Simulation summary

Crystal; Case; Theory; Remark; q_IAO(O) in the ground state [e]
non-crystalline Al2O3 layer over a non-crystalline InGa3Zn2O8 underlayer; "O atom (bonded to 3 Ga at 1.96 to 2.02 Å and 1 In at 2.24 Å; 3.0 Å from the defect's centre; 6.3 Å into the amorphous InGa3Zn2O8 from the other interface) at interstitial O (charge -2; 6.5 Å into the amorphous InGa3Zn2O8 from the interface) in a stack"; hybrid DFT (HSE06); "one small model of the interface; includes a wider rearrangement of the stack; atoms move off their sites"; -0.80
SiO2 on (110)-oriented Si; "O atom (bonded to 2 Si at 1.62 to 1.66 Å with an angle of 155°; 2.9 Å from the defect's centre; 0.4 Å into the amorphous SiO2 from the interface) at a Si dangling bond (backed by two O and one Si) with added NH2 (charge 0; 1.7 Å into the amorphous SiO2 from the interface) in a stack"; hybrid DFT (HSE06); one small model of the interface; -0.91